a Si dangling bond (backed by two Si and one O) with added H near the interface of SiO2 on Si0.75Ge0.25(001) strained to Si, 0.8 Å into the Si0.75Ge0.25 from interface 2
functional: HSE06
remark: one site in one model; a lower structure may be missing; this method missed its lab check
passivation reaction energy (negative if exothermic) exchanging atoms with H2 molecules (Fermi level at mid-gap of Si0.75Ge0.25): -1.06 eV

4H-CSi (P6₃mc), Oᵢ-P_Si pair, 4H polytype, charge -1, Cs symmetry, local vibrational mode: the 5th highest of 5, mostly of atoms other than the defect's O and P, in a phonon gap
functional: r2SCAN
remark: its lab check passed, but had no case like this
harmonic wavenumber: 652 cm-1

β-Si₃N₄(0001) with NH₂ and NH coverages of 6.0 and 6.0 nm⁻², band of the umbrella of CH3 bonded to N (one mode per cell) at the reacting site after the step N-Hf(NH2)(NEtMe)2* + NH3 → N-Hf(NH2)2(NEtMe)* + HNEtMe (earlier: Hf(NEtMe)4 binds at N-H and loses NEtMe as HNEtMe, then NH3 replaces the grafted group's NEtMe with NH2, releasing HNEtMe), cell area 1.5 nm²
functional: PBEsol
remark: not checked against measurements; the product may have lower forms
infrared intensity (per cell, field normal to the surface): 0.1 km/mol

bare a-Al₂O₃, Ti atom (bonded to 4 Cl, and to 2 O of the surface) of intact adsorbed TiCl4, coverage 0.90 × 10¹⁴ cm⁻²
functional: HSE06 ΔSCF on r2SCAN+rVV10 geometries
remark: its lab check passed, but had no case like this; one small patch, and a learned potential made the glass; its calibration, in a metal, may not carry over; at best metastable, as a reacted form is lower; less sure, as electrons probably drifted into a level that the hole pulls down; less sure for a transition metal in a compound
core-level Ti 2p3/2 binding energy (from the vacuum level of the adsorbate-free surface, calibrated to one measured line): 464.29 eV